Simulation summary

r2SCAN + harmonic transition-state theory predicts that N migration by the interstitial mechanism in TiAl [P4/mmm] (in the slowest direction, along [001]) (remark: not checked against measurements; run without spin, though r2SCAN would give the crystal moments; reaching this path from the most stable site may cost more) has a log10 of the diffusion coefficient in m²/s at 100 °C of -38.6, a log10 of the diffusion coefficient in m²/s at 400 °C of -23.9, a log10 of the diffusion coefficient in m²/s at 800 °C of -17.0, an activation energy for diffusion from the Arrhenius slope at 400 °C of 2.45 eV and a log10 D_0 (D_0 in m²/s, T = 400 °C) of -5.5.

PBEsol + harmonic transition-state theory on rescaled r2SCAN geometries and vibrations predicts that H_i migration in TiB2 [P6/mmm, no. 191] (over-barrier hopping only, along the fastest axis, (001) in-plane) (remark: not checked against measurements) has a log10 of the diffusion coefficient in m²/s at 100 °C of -14.5, a log10 of the diffusion coefficient in m²/s at 400 °C of -11.1, a log10 of the diffusion coefficient in m²/s at 800 °C of -9.5, an activation energy for diffusion from the Arrhenius slope at 400 °C of 0.56 eV and a log10 D_0 (D_0 in m²/s, T = 400 °C) of -6.9.